Simulation summary

Within DFT (PBEsol), Rb2PdH4 in I4/mmm is found to have an electron effective mass of 0.83 electron masses.
Be2SeTe in #122 was studied in rSCAN (remark: doubtful), where its electron effective mass equals 0.34 electron masses.
Na2Li2ZrS4 in C2/m was studied in DFT (r2SCAN) (remark: doubtful), where its electron effective mass equals 0.71 electron masses.
HfMg2GeO6 in #146 was studied in AM05, where its electron effective mass equals 0.47 electron masses.
CdZn2Mg3Se3Te3 in #8 was studied in DFT (PBEsol), where its electron effective mass equals 0.12 electron masses.
Within rev-vdW-DF2, H4AlInCl10 in #1 is found to have an electron effective mass of 1.16 electron masses.
Within DFT (r2SCAN), Sr-åkermanite (strontium magnesium disilicate) in #113 is found to have an electron effective mass of 0.46 electron masses.
Within DFT (r2SCAN), La2VAsO8 in I-4m2 is found to have an electron effective mass of 2.35 electron masses.
Within HISS+SOC, BiBaS2F in #129 is found to have an electron effective mass of 0.19 electron masses.
Within DFT (r2SCAN), K3InBr4 in I4/mmm is found to have an electron effective mass of 0.42 electron masses.
Be2LiNaAs2 in #164 was studied in DFT (r2SCAN), where its electron effective mass equals 0.41 electron masses.
Within hybrid DFT (HSE06), Sn2PbTeO4Br2 in Amm2 is found to have an electron effective mass of 0.49 electron masses.
SrBa5S6 in #12 was studied in r2SCAN+D3(BJ)-ATM (remark: doubtful), where its electron effective mass equals 0.44 electron masses.
Al2AsSb in #156 was studied in DFT (PBEsol), where its electron effective mass equals 0.20 electron masses.
Within DFT (r2SCAN), RuKO3 in #14 (remark: doubtful) is found to have an electron effective mass of 4.50 electron masses.
Within DFT (r2SCAN), Cu4Sc2Y2O4Te3Se in #107 is found to have an electron effective mass of 1.18 electron masses.
Within DFT (r2SCAN), SnZnCs2Te4 in #121 is found to have an electron effective mass of 0.44 electron masses.
Within optB88-vdW, BiGaPd2Ti2 in #122 is found to have an electron effective mass of 0.84 electron masses.
HgZn2MgSeTe3 in #6 was studied in GAM, where its electron effective mass equals 0.07 electron masses.
In5GaP6 in C2 was studied in HISS, where its electron effective mass equals 0.10 electron masses.
Within DFT (PBEsol), CaBa4Te5 in #166 is found to have an electron effective mass of 0.35 electron masses.
A free-standing 2D crystal of SnGeBi4Te8 in #10 (1 ML) was studied in DFT (r2SCAN), where its electron effective mass equals 0.12 electron masses.
Within HLE16, CdAt2 in P-3m1 is found to have an electron effective mass of 0.27 electron masses.
Within r2SCAN+D3(BJ)-ATM, In2MgPo4 in #121 is found to have an electron effective mass of 0.05 electron masses.
As4Te3S3 in #8 was studied in r2SCAN+D3(BJ) (remark: doubtful), where its electron effective mass equals 0.27 electron masses.
KSeO4 in #2 was studied in hybrid DFT (HSE06), where its electron effective mass equals 1.09 electron masses.
Within r2SCAN+rVV10, a free-standing 2D crystal of α-zirconium nitride chloride in #59 (1 ML) is found to have an electron effective mass of 0.37 electron masses.
Within hybrid DFT (HSE06), Pd2K2RbCsTe4 in #5 (remark: doubtful) is found to have an electron effective mass of 0.44 electron masses.
Within DFT (r2SCAN), BeCd4MgS3Te3 in #8 is found to have an electron effective mass of 0.17 electron masses.
Within DFT-LDA, In2K2AsP in #2 is found to have an electron effective mass of 0.17 electron masses.
Within DFT (PBEsol), AlHg2CuS4 in #82 (remark: doubtful: the gap is so narrow that the bands may be inverted) is found to have an electron effective mass of 0.05 electron masses.
Within DFT (PBEsol), Al4InAs3Sb2 in #8 is found to have an electron effective mass of 0.08 electron masses.